Computed values

Within rev-vdW-DF2, an ordered monolayer of the sulfonic acid C6H6O3S (R-SO3H → RSO3* + H*, R = phenyl, H* on a surface anion) on pristine (010) surface of β-Ga₂O₃ (4.37 molecules per nm², 3 per cell) (remark: this kind of calculation missed its lab check; such tilts were far too large) is found to have a mean tilt angle θ of the tails relative to the surface normal of 38.3 deg.

Within rev-vdW-DF2, an ordered monolayer of the thiol C6H6S (R-SH → RS* + H*, R = phenyl, H* on a surface anion) on clean MgO(100) (3.79 molecules per nm², 2 per cell) (remark: this kind of calculation missed its lab check; such tilts were far too large; protons moved, so the layer isn't quite the equation's product) is found to have a mean tilt angle θ of the tails relative to the surface normal of 46 deg.